1. o-HfO2 (space group Pca2_1), substitutional Co impurity at the Hf site (Co_Hf): r²SCAN (remark: this charge state isn't settled) nearest-neighbour Co–O distance, charge state -5 1.88 Å, cobalt displacement from the lattice site in the -5 charge state 1.33 Å